First-principles data

Task: estimate the PBEsol result for BaSi2O5 in C2/m.
Answer: hole eff. mass (directional harmonic avg.) 2.198 m0

Q: What does GFN1-xTB (tight binding) give for ordered In0.5Ga0.25Al0.25N in P3m1 (under biaxial strain of -0.8% in the (0001) plane)?
A: The E_strain is 0.950 meV/atom and the mean in-plane stress σ∥ (positive = tensile) is -1.297 GPa.